Simulation summary

r²SCAN predicts that the (0001) surface of Hg3Te2 [P-3m1] has a WF of 6.0 eV.
r²SCAN predicts that hexagonal rhodium monoboride(10$\bar{1}$1) has a WF of 5.2 eV.
r2SCAN+rVV10 predicts that ThCr2Si2-type Pd$_2$SrSb$_2$(001) [I4/mmm] has a WF of 2.7 eV.
PBE gives PtPdSr$_2$(211) [Fm$\bar{3}$m] a WF of 2.7 eV.
r2SCAN+rVV10 predicts that GaAu$_2$Sc(100) [Fm$\bar{3}$m] has a WF of 4.5 eV.
PBE gives the (310) surface of NiBe [Pm-3m] (no spin) a WF of 4.4 eV.
r2SCAN+rVV10 predicts that ScLa$_3$Sb$_2$(001) [P$\bar{4}$m2] has a WF of 2.4 eV.
r2SCAN+rVV10 gives the (112) surface of NbMo2Re [Immm] a WF of 4.7 eV.
r2SCAN+rVV10 gives a (01$\bar{1}$1) slab of dihafnium selenide (Hf$_2$Se) [P$\bar{3}$m1] a WF of 3.7 eV.
PBE predicts that the (011) surface of B19 WIr [Pmma] has a WF of 4.7 eV.
r2SCAN+rVV10 predicts that NbAsS$_2$(0001) [R$\bar{3}$m] has a WF of 6.2 eV.
r²SCAN gives Pt$_2$LaSi$_2$(100) [P4/nmm] a WF of 4.0 eV.